DFT results

RPBE//rev-vdW-DF2 predicts that Al(CH3O)(CH3)* → Al(CH3)* + CH3O* on D0₂₃ ZrAl3(110) (Al-terminated) has an activation barrier from the adsorbed reactant of 0.65 eV.
r2SCAN+rVV10 predicts that the reaction Hf-O + NH3 → Hf-NH2 + H-O of one molecule with one Hf-O bond in vitreous La2Hf2O7 (in the product, for one typical 2.02 Å Hf–O bond, with the attacked Hf bonded to 6 O and the leaving O to 2 Hf and 1 La at 104° and 138° to the bond) (remark: a learned potential made the glass; other bonds change too; the attacked bond doesn't fully break) has a distance from the attacked Hf to the leaving O of 2.15 Å, a distance from the attacked Hf to the molecule's N of 2.26 Å, a distance from the molecule's N to the transferred H of 2.35 Å and a distance from the leaving O to the transferred H of 1.01 Å.
harmonic transition-state theory on r2SCAN+rVV10//rev-vdW-DF2 gives the reaction Ru(EtCp)2* → Ru(cyclo[C(CH2CH3)CCHCHCH])(EtCp)* + H* on Ru(10-15) precovered with 11.8 H per nm² (surface cell area 1.69 nm²) (remark: the same calculation in rev-vdW-DF2 missed its lab check on clean surfaces' barriers; may be too fast, as any rise to the separated fragments isn't counted) a log10 of the reaction probability per collision from the gas (300 °C, if the layer doesn't block it) of 0.0.
LAK on r2SCAN geometries predicts that an O atom (bonded to 1 Ga and 3 Zn; to 2 Ga and 3 Zn without the defect; 2.32 Å from the defect) at an O vacancy holding two H (charge +2; as one H on metal and a hydroxyl; the missing O was bonded to 2 Ga and 2 Zn; nearest metals Ga at 1.9 Å, Zn at 1.9 Å, Ga at 2.4 Å, Zn at 2.5 Å and Zn at 3.3 Å) in amorphous gallium-zinc oxide (2:1 Ga:Zn) (remark: such values missed their lab check; a learned potential made the glass) has a quadrupole coupling C_Q of ¹⁷O of -3.23 MHz.
DFT (r2SCAN) predicts that a Si vacancy near the interface of Si4O5N2 on Si(001) (3.4 Å into the Si from interface 1, at a site bonded to 4 Si) (remark: one site in one model; a nearby site is lower; a lower state of another sort isn't counted; a broken-symmetry spin state; the same calculation in HSE06 missed its lab check) has an effective correlation energy U (charge +1) of 0.15 eV and an effective correlation energy U (charge 0) of 0.62 eV.
r2SCAN+rVV10 predicts that the reaction HBr(g) → HBr(surface, split or whole) on initially bare 4H-SiC(11-20), after adsorbing 7.5 HBr per nm² (1.07 nm² cell) (remark: this method missed its lab check on metals) has a mean reaction energy (from zero up to this coverage) of -3.35 eV and a mean reaction energy (from 3.7 per nm² up to this coverage) of -3.14 eV.
DFT (PBEsol) gives F interstitial in a metal–insulator–metal stack of amorphous Al2O3 with Ru(0001) electrodes (at a depth of 3.5 Å into the electrode from interface 2, 10.5×10¹³ cm⁻²) (remark: one site in one model; not checked against measurements) a formation energy at the electrode's Fermi level (against F2 molecules) of 2.96 eV.
DFT (r2SCAN) predicts that polar Pca2₁ Hf0.5Zr0.5O2 with cation-site Y and anion-site H fractions of 3.12% and 1.56% respectively (cell relaxed to zero stress, single Zr16Hf15YO63H SQS, all units switched together via the tetragonal structure) (remark: the same calculation in r2SCAN+rVV10 missed its lab check; real films switch at far lower fields) has an intrinsic coercive field from the path's steepest slope (forward) of 12.2 MV/cm and an intrinsic coercive field from the path's steepest slope (backward) of 12.4 MV/cm.
DFT (r2SCAN) predicts that interstitial hydrogen near the interface between HfSiO4 and Si(001) (in amorphous HfSiO4, 0.2 Å from interface 1 (HfSiO4 on the top Si(001) surface), bonded to 1 Si for q = +1 and 1 Si for q = -1) (remark: one site in one model; a metastable level in HSE06; its rebonding leaves an atom further out short of a bond; its depth differs with its charge; the same calculation in HSE06 missed its lab check) has a transition level above valence band of Si (0/-1) of 0.32 eV.
harmonic transition-state theory on rev-vdW-DF2 gives the reaction AlI* → Al* + I* on Al/Rh-terminated RhAl(110) precovered with 7.9 P per nm² (1.01 nm² cell) (remark: this method missed its lab check on clean surfaces' barriers; the layer has a lower arrangement that the search missed; the surface itself rearranges; counts from the reactant's rearranged layer; the search may have missed a lower arrangement of the layer) a log10 of the reaction probability per collision from the gas (300 °C) of 0.0.
r2SCAN-D4//ωB97X-D3(BJ) predicts that gaseous Ru(NH2)F4 has an energy of the quartet relative to the doublet of 2.7 kJ/mol.
rev-vdW-DF2 gives the band of the O-H stretch of hydrogen-bonded OH bonded to Si (one mode per cell) at the reacting site before the step Zn-O-H* + HfCl4 → Zn-O-HfCl3* + HCl (earlier: ZnMe2 binds at O-H and loses Me as CH4, then H2O replaces the grafted group's Me with OH, releasing CH4) on α-cristobalite SiO2(101) slab bearing 4.9 single silanols (≡Si-OH) per square nanometer of surface (cell area 1.6 nm²) (remark: not checked against measurements) an infrared intensity (per cell, field normal to the surface) of 300 km/mol.
RPBE ΔSCF on r2SCAN+rVV10 geometries gives a C atom (bonded to H, 2 C and Ru, and to Cu of the surface) of intact adsorbed Ru(EtCp)2 on clean Cu(100) surface (adsorption density 0.99 nm⁻²) (remark: its lab check passed, but had no case like this; partly dissociated, with a bond stretched by over 18%) a core-level C 1s binding energy (from the Fermi level, calibrated to one measured line) of 284.39 eV.
RPBE//r2SCAN+rVV10 predicts that the etch step *ZnF + HCl(g) → *ZnF-Cl + H (on 1 F), where Cl is shared with Zn (HCl splitting its H-Cl bond) on fluorinated wz-ZnO(0001), 5.6 bridging F/nm² (r(Zn–O) 1.93, 1.93 and 1.94 Å, r(Zn–F) 2.07 Å in the initial state, 1.08 nm² cell) (remark: not checked against measurements; the polar slab has an unscreened field) has a reaction energy (from the separated reactants to the product) of -0.53 eV.
r2SCAN+rVV10 on rescaled r2SCAN geometries gives N at a vacancy trap on the Si sublattice of VSi2 in P6222 (N with 1 Si and 3 V neighbors) (remark: not checked against measurements) a binding energy of interstitial N to the vacancy (positive if they attract, without zero-point energy) of 1.46 eV and a binding energy of interstitial N to the vacancy (positive if they attract, with zero-point energy from r2SCAN) of 1.49 eV.
hybrid DFT (HSE06) gives a normal Ge–Ge bond carrying 2 additional F atoms close to the interface of GeO2 on Ge(001) (located in Ge, interface 1 at a distance of 1.1 Å) (remark: one site in one model; not checked against measurements) a binding energy (positive if bound) relative to 2 free F atoms (charge 0 before and after) of 7.60 eV, a binding energy (positive if bound) relative to 2 free F atoms (Fermi level at the VBM of Ge) of 7.60 eV, a binding energy (positive if bound) relative to 2 free F atoms (Fermi level at mid-gap of Ge) of 7.60 eV and a binding energy (positive if bound) relative to 2 free F atoms (Fermi level at the CBM of Ge) of 7.60 eV.